* LaMg2In3 (space group P6_3/mmc): r2SCAN meta-GGA nearest neighbours (Mg–In) 2.94 Å, nearest neighbours (La–In) 3.34 Å
* V6CoRh (space group Pm-3): r2SCAN meta-GGA nearest neighbours (V–V) 2.30 Å, nearest neighbours (V–Co) 2.61 Å, nearest neighbours (V–Rh) 2.63 Å
* Sr4BiPt4O11 (space group P-1): r2SCAN meta-GGA nearest neighbours (Pt–O) 2.01 Å, nearest neighbours (Bi–O) 2.07 Å, nearest neighbours (Sr–O) 2.49 Å
* ZrTa (space group P4/nmm): r2SCAN meta-GGA nearest neighbours (Ta–Ta) 2.79 Å, nearest neighbours (Zr–Ta) 3.01 Å
* TlSrSeI (space group R3m): r2SCAN+rVV10 nearest neighbours (Sr–Se) 3.05 Å, nearest neighbours (Tl–Se) 3.18 Å, nearest neighbours (Sr–I) 3.33 Å
* Y2NiZn (space group Amm2): r2SCAN meta-GGA nearest neighbours (Ni–Zn) 2.60 Å, nearest neighbours (Y–Ni) 2.83 Å, nearest neighbours (Y–Zn) 2.91 Å
* NbFe5Al4 (space group P4/mmm): r2SCAN meta-GGA nearest neighbours (Fe–Al) 2.51 Å, nearest neighbours (Nb–Fe) 2.62 Å
* La8Ag2Al (space group C2/m): r2SCAN meta-GGA nearest neighbours (La–Ag) 3.17 Å, nearest neighbours (La–Al) 3.22 Å
* C4H3KO4 (space group Pbcm): r2SCAN+rVV10 nearest neighbours (H–C) 1.08 Å, nearest neighbours (H–O) 1.20 Å, nearest neighbours (C–O) 1.24 Å, nearest neighbours (K–O) 2.77 Å
* V3O4F2 (space group P1): r2SCAN+U nearest neighbours (V–O) 1.80 Å, nearest neighbours (V–F) 2.02 Å
* LiBa2Cu3O6 (space group Fmmm): r2SCAN meta-GGA nearest neighbours (Cu–O) 1.83 Å, nearest neighbours (Li–O) 2.24 Å, nearest neighbours (Ba–O) 2.71 Å
* CsTlWBr6 (space group P-31c): r2SCAN+U+rVV10 nearest neighbours (W–Br) 2.56 Å, nearest neighbours (Tl–Br) 3.31 Å, nearest neighbours (Cs–Br) 3.51 Å